Within rev-vdW-DF2, Ge substituting for one Si atom in the top layer of Si/Ti-terminated Ti5Si3(0001) is found to have a Δz of Ge from the topmost clean-surface atoms (positive outward) of 0.12 Å, an off-center displacement of Ge of 0.12 Å, a Ge–Ti NN distance of 2.57 Å, a Bader charge on Ge of -1.32 e and a greatest distance moved by a host atom of 0.04 Å.